| compound | space group | case | functional | remark | average DOS within approximately ±0.2 eV of the Fermi level [states/eV per atom] |
|---|---|---|---|---|---|
| HfRhNiZn(100) slab | #119 | 8.1-Å-thick slab | r²SCAN+rVV10 | - | 0.550 |
| NbMo | Pm-3m | (110) surface, 11.3 Å film | r²SCAN | - | 0.794 |
| SrPd2InSi | #129 | - | PBEsol | - | 0.561 |
| Sr4Mg3Ag(110) slab | #123 | 11.4-Å-thick slab | LDA | doubtful | 0.831 |